Computed values

CHNH₂* → NH₂* + CH* on Ru(0001)
functional: harmonic transition-state theory on rev-vdW-DF2
remark: this method missed its lab check on barriers
log10(kf/s⁻¹) at 200 °C: 5.3
log10(kf/s⁻¹) at 300 °C: 6.8
log10(kf/s⁻¹) at 400 °C: 7.9
log10 of the reverse reaction rate per site in s⁻¹ at unit coverages and 300 °C: -0.8

MoCl* dissociation to Mo* and Cl* on Mo(110) at a preadsorbed Si coverage of 14.3 nm⁻², slab cell with a surface area of 1.12 nm²
functional: harmonic transition-state theory on rev-vdW-DF2
remark: this method missed its lab check on clean surfaces' barriers; the surface itself rearranges; the barrier may be too high, as the path starts above the reactants' lowest state
log10(kf/s⁻¹) at 200 °C: 5.8
log10(kf/s⁻¹) at 300 °C: 6.9
log10(kf/s⁻¹) at 400 °C: 7.7
log10 of the reverse reaction rate per site in s⁻¹ at unit coverages and 300 °C: 8.9